| compound | symmetry | functional | result |
|---|---|---|---|
| BaSr₃Cl₈ (barium strontium chloride) | I4/mmm | r2SCAN+rVV10 | volume 29.0 Å³/atom |
| C₈H₈ClN₃O₅Ru | P-1 | r2SCAN+rVV10 | mean Bader basin volume (Ru) 13.0 Å³; mean Bader basin volume (C) 9.1 Å³; mean Bader basin volume (O) 17.2 Å³; mean Bader basin volume (N) 12.0 Å³; mean Bader basin volume (H) 5.1 Å³; mean Bader basin volume (Cl) 29.6 Å³ |
| BiMn(BO3)2 | P-1 | r2SCAN+U | mean Bader charge (Bi) 2.09 e; mean Bader charge (Mn) 1.92 e; mean Bader charge (B) 2.41 e; mean Bader charge (O) -1.47 e |
| HLuSe | P-6m2 | r2SCAN | electrons per atom (filled shells, Lu 5d) 2.1; electrons per atom (filled shells, Lu 4f) 14; band centre from the valence band top (filled shells, Lu 4f) -4.64 eV; electrons per atom (filled shells, H 1s) 1.2; band centre from the valence band top (filled shells, H 1s) -4.00 eV; electrons per atom (filled shells, Se 4p) 4.5 |
| Ge2Sb2Se5 | P-3m1 | r2SCAN+rVV10 | quadrupole coupling size (Sb) 20.4 MHz; highest NQR line (Sb) 6.13 MHz |
| C₁₀H₁₀N₄ | P-1 | r2SCAN+rVV10 shifted to the HSE06 gap | refractive index at 589 nm (at 21° from b) 1.55; refractive index at 589 nm (at 26° from a) 2.02; refractive index at 589 nm (at 19° from c) 2.15 |
| Sc₄Ir₇Si₆ (scandium iridium silicide) | Im-3m | r2SCAN | plasma frequency 2.65 eV; rms Fermi velocity 3.32 ×10⁵ m/s; resistivity times mean free path 24.6 ×10⁻¹⁶ Ω m² |
| CsCl-type LaHg | Pm-3m | r2SCAN | states at the Fermi level per eV per atom of its element (La 5d) 1.54; states at the Fermi level per eV per atom of its element (La 4f) 0.14; states at the Fermi level per eV per atom of its element (Hg 5d) 0.037 |
| Al₆O₁₂Sr₄Te | I-43m | r2SCAN | bulk modulus 88 GPa |
| CaCuLaS₂Se | Cmcm | r2SCAN | electrons per atom (filled shells, La 5d) 1.9; electrons per atom (filled shells, La 4f) 0.2; band centre from the valence band top (filled shells, La 4f) -1.51 eV; electrons per atom (filled shells, Cu 3d) 9.7; band centre from the valence band top (filled shells, Cu 3d) -1.74 eV; electrons per atom (filled shells, Se 4p) 5.0 |
| Nd₂WO₆ (neodymium tungsten oxide) | C2/c | r2SCAN shifted to the HSE06 gap | refractive index at 589 nm (along b) 2.07; refractive index at 589 nm (perpendicular to the ab plane) 2.10; refractive index at 589 nm (along a) 2.15 |
| Ba-Pd-Ag compound Ba₆PdAg₅ | Cmmm | r2SCAN | mean Bader basin volume (Ba) 29.4 Å³; mean Bader basin volume (Pd) 36.6 Å³; mean Bader basin volume (Ag) 36.4 Å³ |